Computed values

* clean (111) surface of rhodium in comparison with amorphous SiO2 bearing 4.1 OH per square nanometer, initial uptake of tricarbonyl(trimethylenemethane)ruthenium with no inhibitor, under 10 Pa of precursor: transition-state theory on rev-vdW-DF2//r2SCAN+rVV10 (no better than guessing on published processes) (remark: this method missed its lab check on sticking probabilities; first steps on ideal surfaces, not a film's selectivity; one patch of a glass that a learned potential made; the reference surface relaxed to a lower form; the slab has a lower form; this approach missed its lab check on selectivity; uptake on Rh(111) may be too high) log10 of the Rh(111)/SiO2 uptake rate ratio at 150 °C 8.7